Relaxed structures from a DFT study of interstitial Cu at the As core of the 90° Shockley partial in AlAs (F-43m)

They can include metastable forms and reference structures, such as a clean host or a free molecule. Learned potentials proposed many of the starting structures, and made any amorphous part.

The defect in the dipole's cell (Al288As288Cu, charge -1), relaxed in r2SCAN:
577
Lattice="19.6482 -19.728 0.0167 22.0094 19.728 -0.0284 0 0 16.0645" pbc="T T T"
Al 22.712 -16.018 0.044
As 15.669 -13.556 0.034
As 22.618 -13.557 0.024
Al 17.995 -12.735 0.029
Al 24.908 -12.692 0.006
As 10.98 -10.269 0.018
As 17.979 -10.272 0.018
Al 13.319 -9.441 0.011
Al 20.304 -9.448 0.01
As 20.356 -6.988 0.006
Al 15.724 -6.158 0.006
Al 8.614 -6.121 0.024
As 8.523 -3.664 0.033
As 15.862 -3.701 -0.002
Al 31.897 -3.061 0.015
Al 3.835 -2.858 0.035
Al 18.226 -2.881 -0.003
As 38.311 -0.445 0.049
Al 36.03 0.459 0.014
As 35.451 2.867 0.048
Al 37.779 3.712 0.034
Al 19.043 6.985 -0.01
Al 32.961 6.966 -0.013
As 19.071 9.436 -0.007
As 25.993 9.462 -0.013
Al 21.371 10.265 -0.01
Al 28.321 10.289 -0.016
As 21.344 12.721 -0.005
As 28.301 12.755 -0.008
Al 23.644 13.565 0
As 23.54 16.023 0.01
Al 18.931 16.821 0.009
As 20.411 -16.854 0.06
As 3.471 -0.411 0.113
Al 1.145 0.425 0.088
Al 7.925 0.411 0.056
As 32.371 -0.659 0.261
Al 13.967 0.609 0.254
Al 11.645 0.607 1.37
As 34.659 -0.621 1.722
As 12.265 -3.582 1.867
Al 35.153 -3.075 1.924
As 28.781 -0.419 1.949
As 10.953 2.933 1.923
As 19.143 -13.575 2.041
As 26.052 -13.516 1.997
Al 14.445 -12.79 2.042
Al 21.46 -12.742 2.031
As 14.466 -10.301 2.029
As 21.444 -10.282 2.019
As 28.328 -10.264 1.988
Al 16.802 -9.465 2.028
Al 30.64 -9.506 1.994
Al 9.822 -9.402 2.03
Al 23.754 -9.439 2.012
As 30.633 -7.07 1.994
As 16.86 -6.993 2.027
As 23.801 -6.983 2.005
As 9.844 -6.907 2.028
Al 32.947 -6.365 2.003
Al 19.201 -6.17 2.015
Al 26.112 -6.155 1.993
Al 12.197 -6.067 1.961
As 32.932 -3.95 2.023
As 19.343 -3.708 2.018
As 26.226 -3.698 1.988
Al 21.687 -2.866 1.997
Al 28.537 -2.878 1.982
Al 14.711 -2.826 1.989
As 21.998 -0.415 1.998
Al 17.547 0.392 2.025
Al 24.341 0.43 1.956
Al 31.073 0.425 1.999
As 31.67 2.83 1.987
As 4.212 2.874 2.028
As 17.758 2.853 1.994
As 24.654 2.883 1.977
Al 34.089 3.598 2.013
Al 20.06 3.689 1.997
Al 27.01 3.699 1.951
Al 6.476 3.764 1.979
Al 13.221 3.791 1.965
As 20.172 6.15 1.996
As 34.109 6.091 2.002
As 13.283 6.228 1.987
As 27.114 6.169 1.979
Al 8.701 7.023 1.956
Al 15.598 6.965 1.986
Al 22.481 6.989 1.994
Al 29.458 6.978 1.969
As 15.615 9.406 1.975
As 22.523 9.452 2
As 29.503 9.463 1.987
Al 17.908 10.231 1.998
Al 24.837 10.291 1.999
As 17.885 12.69 1.995
As 24.817 12.756 2.01
Al 20.181 13.518 2.002
Al 27.137 13.599 2.007
As 20.078 15.967 2.005
Al 22.352 16.842 2.017
As 22.014 19.295 2.045
As 16.924 -16.887 2.077
Al 19.244 -16.033 2.07
As 5.04 -3.665 2.051
Al 7.365 -2.787 2.077
As 15.268 -0.43 2.061
Al 4.645 0.43 2.102
Al 39.335 0.396 2.074
As 7.024 -0.338 2.202
Cu 36.092 -1.363 3.67
As 11.793 -0.389 3.685
Al 11.21 -2.762 3.937
As 15.591 -13.69 4.047
As 22.617 -13.562 4.035
Al 17.932 -12.805 4.043
Al 24.918 -12.723 4.02
As 10.978 -10.279 4.038
As 17.948 -10.329 4.031
As 24.894 -10.266 4.015
Al 20.277 -9.48 4.025
Al 13.306 -9.418 4.025
Al 27.199 -9.446 3.999
As 20.341 -7.015 4.019
As 27.225 -6.993 4.001
As 13.339 -6.924 4.002
Al 22.661 -6.164 4.01
Al 29.534 -6.209 3.998
Al 15.701 -6.136 4.032
Al 8.69 -6.006 4.039
As 29.595 -3.751 3.993
As 15.809 -3.669 4.04
As 22.8 -3.705 4.006
Al 31.887 -2.966 3.988
Al 18.195 -2.868 4.024
Al 25.12 -2.86 3.993
As 32.052 -0.495 3.976
As 25.4 -0.406 3.988
Al 14.092 0.385 4.039
Al 20.899 0.41 4.033
Al 27.712 0.446 3.964
As 35.2 2.725 4.047
As 14.312 2.859 3.959
As 21.19 2.865 4.005
As 28.125 2.887 3.991
As 7.552 3.016 4.01
Al 37.65 3.535 4.042
Al 16.615 3.666 3.993
Al 23.516 3.708 3.993
Al 30.496 3.692 3.994
Al 9.853 3.786 3.953
As 16.718 6.124 3.992
As 9.844 6.231 3.955
As 23.637 6.173 3.999
As 30.596 6.16 4.002
Al 12.145 7.008 3.993
Al 19.02 6.955 4.002
Al 25.963 7.01 3.992
Al 32.949 6.955 4.017
As 12.143 9.443 3.989
As 19.056 9.415 4.002
As 26.018 9.482 4.002
Al 14.469 10.159 3.99
Al 21.359 10.254 4.009
Al 28.348 10.329 3.997
As 14.453 12.588 3.982
As 21.326 12.715 4.019
As 28.364 12.815 4.006
Al 16.712 13.442 4
Al 23.629 13.556 4.017
As 23.508 16.014 4.032
Al 18.999 16.807 4.036
As 20.42 -16.86 4.067
Al 22.725 -16.02 4.054
As 36.323 -3.777 4.058
As 8.723 -3.489 4.051
Al 3.8 -2.868 4.052
As 38.225 -0.505 4.063
As 3.426 -0.419 4.062
As 18.563 -0.424 4.082
Al 1.092 0.412 4.079
Al 34.348 0.388 4.085
Al 8.049 0.62 4.286
Al 10.369 0.605 5.393
As 32.941 -3.966 5.942
Al 31.024 0.399 5.934
As 10.968 2.941 5.941
As 19.132 -13.586 6.049
As 26.048 -13.518 6.04
Al 14.436 -12.799 6.046
Al 21.453 -12.75 6.04
As 14.462 -10.31 6.026
As 21.437 -10.288 6.033
As 28.327 -10.272 6.004
Al 16.8 -9.476 6.035
Al 30.637 -9.507 6.011
Al 9.821 -9.399 6.042
Al 23.747 -9.443 6.018
As 30.633 -7.071 6.002
As 16.864 -7.007 6.026
As 23.793 -6.985 6.018
As 9.843 -6.907 6.045
Al 32.95 -6.379 5.997
Al 19.202 -6.179 6.026
Al 26.105 -6.16 6.008
Al 12.194 -6.066 6.029
As 5.021 -3.699 6.041
As 19.347 -3.72 6.021
As 26.212 -3.702 6.007
As 12.256 -3.577 6.031
Al 21.689 -2.874 6.02
Al 28.518 -2.884 5.994
Al 7.333 -2.805 6.043
As 22.022 -0.425 6.029
As 28.734 -0.423 6.001
Al 24.338 0.437 6.018
As 31.632 2.816 6.017
As 4.205 2.879 6.047
As 17.733 2.851 6.012
As 24.643 2.889 6.013
Al 13.257 3.723 5.977
Al 20.048 3.679 6.01
Al 26.983 3.725 6.008
Al 6.476 3.762 6.042
As 20.166 6.143 6.009
As 34.099 6.079 6.042
As 13.279 6.176 5.99
As 27.105 6.189 6.011
Al 15.591 6.94 6.002
Al 8.702 7.011 5.973
Al 22.478 6.979 6.009
Al 29.441 7.014 6.011
As 15.616 9.382 5.999
As 22.52 9.441 6.014
As 29.496 9.488 6.014
Al 17.905 10.225 6.005
Al 24.835 10.276 6.013
As 17.88 12.687 6.011
As 24.809 12.738 6.019
Al 20.174 13.524 6.033
Al 27.127 13.574 6.012
Al 22.341 16.853 6.046
As 16.901 -16.9 6.079
Al 19.232 -16.047 6.062
Al 35.131 -3.025 6.125
Al 14.672 -2.802 6.068
As 6.755 -0.407 6.116
Al 4.483 0.419 6.088
Al 17.375 0.403 6.079
Al 39.216 0.374 6.124
Al 34.051 3.583 6.057
As 20.067 15.978 6.075
As 21.959 19.305 6.069
As 14.988 -0.355 6.191
As 34.547 -0.615 6.453
As 32.308 -0.689 7.678
As 10.221 -0.406 7.69
Al 31.904 -3.104 7.94
Al 10.846 -2.786 7.945
As 22.615 -13.559 8.048
Al 24.906 -12.694 8.034
As 17.968 -10.286 8.048
As 24.888 -10.246 8.028
Al 20.295 -9.456 8.043
Al 13.316 -9.443 8.037
Al 27.198 -9.448 8.011
As 13.37 -6.966 8.014
As 20.349 -6.995 8.04
As 27.223 -6.998 8.012
Al 15.723 -6.16 8.036
Al 22.671 -6.156 8.032
Al 29.534 -6.231 8.01
As 29.591 -3.781 7.986
As 15.861 -3.702 8.031
As 22.809 -3.697 8.034
Al 18.225 -2.882 8.036
Al 25.134 -2.853 8.026
As 18.588 -0.439 8.032
As 25.427 -0.399 8.041
Al 20.912 0.411 8.033
Al 27.747 0.451 8.041
As 7.615 2.884 8.022
As 21.181 2.866 8.025
As 28.132 2.895 8.024
As 14.39 3.009 8.012
Al 16.677 3.741 8.022
Al 23.507 3.706 8.029
Al 30.501 3.707 8.018
Al 9.87 3.772 7.955
As 9.839 6.217 7.978
As 16.747 6.182 8.019
As 23.625 6.167 8.024
As 30.598 6.172 8.026
Al 12.146 6.986 7.998
Al 19.043 6.988 8.016
Al 25.951 6.996 8.03
Al 32.95 6.969 8.045
As 12.142 9.427 7.998
As 19.067 9.441 8.016
As 25.994 9.46 8.028
Al 14.463 10.165 8.003
Al 21.371 10.264 8.024
Al 28.321 10.289 8.033
As 14.456 12.596 7.991
As 21.34 12.72 8.034
As 28.302 12.754 8.029
Al 16.729 13.449 8.033
Al 23.642 13.563 8.029
As 23.537 16.021 8.039
As 20.413 -16.857 8.069
Al 22.714 -16.019 8.063
As 15.643 -13.584 8.06
Al 17.975 -12.751 8.058
As 10.977 -10.267 8.058
Al 8.616 -6.121 8.056
As 36.314 -3.831 8.084
As 8.526 -3.664 8.063
Al 3.833 -2.86 8.062
As 3.454 -0.414 8.128
Al 1.122 0.419 8.088
Al 7.932 0.409 8.082
As 35.388 2.832 8.061
Al 37.739 3.679 8.055
Al 18.892 16.827 8.071
As 38.092 -0.452 8.165
Al 35.716 0.403 8.319
Al 13.968 0.61 8.286
Al 11.645 0.608 9.402
Al 31.386 0.401 9.774
As 12.265 -3.581 9.899
As 29.012 -0.413 9.947
As 26.053 -13.514 10.026
As 21.456 -10.27 10.048
As 28.331 -10.261 10.017
Al 30.643 -9.503 10.023
Al 23.765 -9.429 10.043
As 30.644 -7.066 10.019
As 23.817 -6.971 10.036
Al 32.962 -6.366 10.013
Al 12.198 -6.066 9.991
Al 26.131 -6.143 10.025
As 32.96 -3.953 9.964
As 26.268 -3.682 10.019
Al 21.695 -2.861 10.047
Al 28.591 -2.863 9.999
Al 14.71 -2.826 10.021
As 31.762 2.829 9.969
As 10.952 2.933 9.957
As 17.754 2.855 10.031
As 24.657 2.887 10.041
Al 20.055 3.694 10.035
Al 6.476 3.766 10.006
Al 13.22 3.791 9.998
As 34.138 6.103 10.05
As 13.282 6.228 10.024
As 20.169 6.154 10.026
As 27.114 6.173 10.042
Al 8.703 7.025 9.986
Al 15.596 6.969 10.026
Al 22.477 6.992 10.032
As 15.613 9.411 10.024
As 22.522 9.453 10.034
As 29.505 9.465 10.044
Al 17.912 10.224 10.029
Al 24.836 10.294 10.035
As 17.889 12.673 10.038
As 24.818 12.758 10.04
Al 20.172 13.531 10.037
Al 27.137 13.601 10.041
Al 22.35 16.848 10.042
As 22.018 19.302 10.05
As 16.955 -16.849 10.081
Al 19.271 -16.014 10.077
As 19.161 -13.557 10.063
Al 14.466 -12.759 10.072
Al 21.475 -12.729 10.056
As 14.475 -10.278 10.056
Al 16.813 -9.45 10.058
Al 9.822 -9.397 10.07
As 16.866 -6.981 10.059
As 9.845 -6.903 10.062
Al 19.208 -6.162 10.05
As 5.044 -3.663 10.076
As 19.35 -3.702 10.056
Al 35.191 -3.077 10.12
Al 7.368 -2.785 10.105
As 15.263 -0.429 10.097
As 22.011 -0.409 10.063
Al 4.651 0.433 10.111
Al 17.54 0.395 10.064
Al 24.36 0.432 10.069
Al 39.355 0.431 10.072
As 4.212 2.877 10.051
Al 34.179 3.611 10.064
Al 27.013 3.704 10.057
Al 29.459 6.981 10.058
As 20.072 15.99 10.051
As 7.029 -0.336 10.225
As 34.786 -0.658 10.432
As 32.532 -0.624 11.643
As 11.785 -0.388 11.717
As 24.905 -10.258 12.046
Al 27.21 -9.438 12.03
As 27.243 -6.985 12.031
As 13.342 -6.914 12.034
Al 29.553 -6.195 12.024
Al 22.689 -6.143 12.044
As 22.845 -3.686 12.04
As 29.624 -3.74 12.017
Al 31.942 -3.035 11.953
Al 11.207 -2.762 11.969
Al 25.177 -2.841 12.036
As 25.58 -0.401 12.027
As 28.218 2.844 12.04
As 14.307 2.859 11.993
As 21.185 2.872 12.043
As 7.548 3.022 12.042
Al 30.62 3.579 12.043
Al 16.609 3.67 12.029
Al 23.51 3.717 12.042
Al 9.85 3.792 11.985
As 16.714 6.128 12.03
As 30.646 6.085 12.049
As 9.845 6.238 11.987
As 23.632 6.18 12.038
Al 12.145 7.02 12.026
Al 19.018 6.953 12.034
Al 25.957 7.019 12.039
As 19.058 9.408 12.033
As 12.146 9.458 12.024
As 26.015 9.49 12.04
Al 14.464 10.204 12.031
Al 21.356 10.259 12.039
Al 28.347 10.336 12.041
As 14.459 12.641 12.027
As 21.329 12.719 12.044
As 28.363 12.821 12.042
Al 23.631 13.56 12.045
As 20.428 -16.846 12.088
Al 22.732 -16.012 12.08
As 15.678 -13.556 12.076
As 22.627 -13.553 12.064
Al 18.003 -12.732 12.073
Al 24.927 -12.716 12.051
As 10.986 -10.272 12.071
As 17.987 -10.271 12.063
Al 13.313 -9.405 12.057
Al 20.311 -9.445 12.057
As 20.368 -6.986 12.051
Al 15.704 -6.129 12.065
Al 8.689 -6.002 12.073
As 36.347 -3.826 12.111
As 15.809 -3.663 12.073
As 8.721 -3.485 12.084
Al 3.809 -2.864 12.075
Al 18.195 -2.863 12.058
As 3.454 -0.412 12.074
As 18.557 -0.42 12.119
As 38.351 -0.436 12.103
Al 1.134 0.43 12.073
Al 14.084 0.386 12.072
Al 20.891 0.417 12.076
Al 27.997 0.37 12.086
As 35.473 2.841 12.058
Al 37.79 3.712 12.062
Al 32.974 6.964 12.055
Al 16.748 13.459 12.056
As 23.519 16.019 12.051
Al 18.936 16.825 12.064
Al 36.063 0.423 12.186
Al 8.042 0.624 12.315
Al 10.363 0.607 13.428
As 28.34 -10.255 14.038
Al 30.649 -9.471 14.044
As 30.656 -7.028 14.04
Al 32.963 -6.27 14.038
Al 26.131 -6.145 14.04
As 32.959 -3.827 14.027
As 19.363 -3.707 14.05
As 26.276 -3.693 14.037
Al 21.707 -2.864 14.042
Al 28.584 -2.811 14.031
As 29.232 -0.46 14.036
As 22.06 -0.418 14.042
Al 32.622 0.337 14.023
Al 24.398 0.425 14.012
As 31.928 2.75 14.033
As 10.963 2.945 13.973
As 17.727 2.851 14.043
As 24.67 2.885 14.032
Al 13.253 3.727 14.01
Al 20.039 3.684 14.043
Al 27.027 3.705 14.022
As 20.16 6.146 14.044
As 13.276 6.181 14.022
As 27.118 6.175 14.034
Al 8.707 7.025 14.007
Al 15.585 6.955 14.035
Al 22.47 6.986 14.041
Al 29.463 6.98 14.029
As 15.612 9.4 14.032
As 22.517 9.447 14.044
As 29.505 9.465 14.041
Al 17.914 10.208 14.043
Al 24.83 10.286 14.045
As 17.904 12.653 14.049
As 24.807 12.747 14.05
Al 27.125 13.583 14.045
As 16.954 -16.849 14.114
Al 19.272 -16.017 14.103
As 19.165 -13.557 14.085
As 26.053 -13.51 14.075
Al 14.494 -12.735 14.081
Al 21.478 -12.731 14.076
As 14.487 -10.261 14.062
As 21.457 -10.27 14.066
Al 9.822 -9.398 14.072
Al 16.825 -9.445 14.069
Al 23.765 -9.429 14.051
As 16.878 -6.983 14.059
As 23.817 -6.972 14.05
As 9.842 -6.905 14.077
Al 19.217 -6.163 14.057
Al 12.194 -6.065 14.064
As 5.019 -3.691 14.074
As 12.253 -3.576 14.064
Al 35.197 -2.926 14.073
Al 7.332 -2.801 14.076
Al 14.668 -2.803 14.101
As 34.998 -0.457 14.129
As 6.753 -0.402 14.15
Al 4.48 0.425 14.122
Al 17.364 0.405 14.11
Al 39.415 0.435 14.114
As 4.199 2.885 14.084
Al 34.256 3.659 14.068
Al 6.474 3.767 14.077
As 34.178 6.137 14.058
Al 20.18 13.534 14.056
As 20.086 15.995 14.069
Al 22.365 16.854 14.068
As 22.089 19.315 14.088
As 14.979 -0.355 14.223
As 10.215 -0.404 15.726
Al 27.87 0.381 15.899
Al 27.202 -9.443 16.046
As 13.371 -6.964 16.05
As 29.589 -3.769 16.046
As 36.345 -3.829 16.034
Al 10.843 -2.785 15.98
Al 25.15 -2.849 16.03
As 25.493 -0.404 16.018
Al 20.914 0.411 16.035
As 28.186 2.849 16.01
As 21.182 2.866 16.046
As 14.388 3.009 16.043
Al 30.579 3.612 15.993
Al 23.509 3.705 16.035
Al 9.868 3.776 15.989
As 30.628 6.108 16.021
As 9.84 6.222 16.011
As 16.747 6.182 16.045
As 23.624 6.168 16.046
Al 12.147 6.996 16.03
Al 25.95 6.997 16.041
As 12.143 9.441 16.03
Al 14.458 10.198 16.032
As 14.449 12.639 16.027
Al 16.738 13.454 16.035
As 24.891 -10.244 16.064
As 27.229 -6.995 16.05
Al 22.679 -6.151 16.059
Al 29.536 -6.213 16.051
As 22.821 -3.693 16.055
As 18.589 -0.438 16.051
As 7.613 2.887 16.057
Al 16.675 3.741 16.052
